DFT results

1. Mg₃SbAs [No. 156], ion: Mg, by: vacancy, directions: 3: r2SCAN (on a learned potential's structures, which DFT didn't relax again where its forces were small, with any size correction from that potential's own relaxations) activation barrier for magnesium vacancy migration in three dimensions 0.68 eV